First-principles data

1. LiTl2VBr6 (space group C2/m): r2SCAN+rVV10 highest magnetic moment on any atom 1.80 μB, magnetic polarization J 0.00 T
2. FeS (iron monosulfide) (space group P321): DFT (r2SCAN) net magnetic moment μ 0.0 μ_B/atom